DFT results

With DFT-r2SCAN, we obtain for RuIrZn6 (Pmm2) a resistivity × MFP, worst axis of 28.6 ×10⁻¹⁶ Ω m².
With DFT-r2SCAN, we obtain for Cu3Ag2Al2 (C2/m) a resistivity × MFP, worst axis of 11.0 ×10⁻¹⁶ Ω m².
Calculations on Cs2CuPdO4 (Amm2) with r²SCAN+U yield a resistivity × MFP, worst axis of 416 ×10⁻¹⁶ Ω m² and a degree of spin polarization of the current of -100 %.
With DFT-r2SCAN, we obtain for Sc2Zr3Zn2 (R3m) a resistivity × MFP, worst axis of 91.8 ×10⁻¹⁶ Ω m².
Calculations on LaFeSi (P4/nmm) with DFT-r2SCAN yield a resistivity × MFP, worst axis of 32.9 ×10⁻¹⁶ Ω m².
With DFT-r2SCAN, we obtain for CaMg5 (P6/mmm) a resistivity × MFP, worst axis of 14.9 ×10⁻¹⁶ Ω m².
Calculations on MgAl (Pmma) with DFT-r2SCAN yield a resistivity × MFP, worst axis of 9.47 ×10⁻¹⁶ Ω m².
Calculations on Ca4In3Ge (Pmm2) with DFT-r2SCAN yield a resistivity × MFP, worst axis of 70.5 ×10⁻¹⁶ Ω m².
Calculations on HfTi4Sn (P6/mmm) with DFT-r2SCAN yield a resistivity × MFP, worst axis of 55.8 ×10⁻¹⁶ Ω m².
Calculations on Tl8Pb (I4/mmm) with DFT-r2SCAN yield a resistivity × MFP, worst axis of 12.7 ×10⁻¹⁶ Ω m².
With DFT-r2SCAN, we obtain for Ba3Au4Al4 (Cmcm) a resistivity × MFP, worst axis of 37.0 ×10⁻¹⁶ Ω m².
Calculations on Mg2In9Sn (P4/mmm) with DFT-r2SCAN yield a resistivity × MFP, worst axis of 12.5 ×10⁻¹⁶ Ω m².
With DFT-r2SCAN, we obtain for SrYCu2 (Amm2) a resistivity × MFP, worst axis of 19.3 ×10⁻¹⁶ Ω m².
Calculations on Hf2Pt9In (P4/mmm) with DFT-r2SCAN yield a resistivity × MFP, worst axis of 33.8 ×10⁻¹⁶ Ω m².
Calculations on Ba3IrIn2 (C2/c) with DFT-r2SCAN yield a resistivity × MFP, worst axis of 65.3 ×10⁻¹⁶ Ω m².
Calculations on Mo3Rh5 (Cmmm) with DFT-r2SCAN yield a resistivity × MFP, worst axis of 10.1 ×10⁻¹⁶ Ω m².
With DFT-r2SCAN, we obtain for ScCuZn (Amm2) a resistivity × MFP, worst axis of 28.1 ×10⁻¹⁶ Ω m².
With DFT-r2SCAN, we obtain for Y3Co (C2/m) a resistivity × MFP, worst axis of 63.8 ×10⁻¹⁶ Ω m² and a degree of spin polarization of the current of -16 %.
Calculations on Sr5Ga6 (Cmmm) with DFT-r2SCAN yield a resistivity × MFP, worst axis of 80.1 ×10⁻¹⁶ Ω m².
Calculations on Sc2AgGa3 (P3m1) with DFT-r2SCAN yield a resistivity × MFP, worst axis of 72.4 ×10⁻¹⁶ Ω m².
With DFT-r2SCAN, we obtain for VGe (Cmcm) a resistivity × MFP, worst axis of 130 ×10⁻¹⁶ Ω m².
With DFT-r2SCAN, we obtain for Ti6VSb (Amm2) a resistivity × MFP, worst axis of 58.5 ×10⁻¹⁶ Ω m².
With DFT-r2SCAN, we obtain for Tm5Ni2In4 (Pbam) a resistivity × MFP, worst axis of 48.1 ×10⁻¹⁶ Ω m².
Calculations on Ba5In2Bi (I4/mcm) with DFT-r2SCAN yield a resistivity × MFP, worst axis of 130 ×10⁻¹⁶ Ω m² and a degree of spin polarization of the current of 9 %.
With DFT-r2SCAN, we obtain for Mg2IrCu (P4/mmm) a resistivity × MFP, worst axis of 13.9 ×10⁻¹⁶ Ω m².
Calculations on Ag5Ga4Sn (C2/m) with DFT-r2SCAN yield a resistivity × MFP, worst axis of 17.2 ×10⁻¹⁶ Ω m².
Calculations on ScTa2Ru3 (P4/mmm) with DFT-r2SCAN yield a resistivity × MFP, worst axis of 43.1 ×10⁻¹⁶ Ω m² and a degree of spin polarization of the current of 4 %.
Calculations on Cr6FeRh5 (Immm) with DFT-r2SCAN yield a resistivity × MFP, worst axis of 15.5 ×10⁻¹⁶ Ω m².
Calculations on Ca4Pd5As5 (Cmcm) with DFT-r2SCAN yield a resistivity × MFP, worst axis of 42.2 ×10⁻¹⁶ Ω m².
With DFT-r2SCAN, we obtain for Hf3Ni2Si4 (C2/m) a resistivity × MFP, worst axis of 31.1 ×10⁻¹⁶ Ω m².
Calculations on Sr3Pd2Ag3 (Cmcm) with DFT-r2SCAN yield a resistivity × MFP, worst axis of 32.4 ×10⁻¹⁶ Ω m².
Calculations on Mo4Mn3 (P6/mmm) with DFT-r2SCAN yield a resistivity × MFP, worst axis of 29.4 ×10⁻¹⁶ Ω m².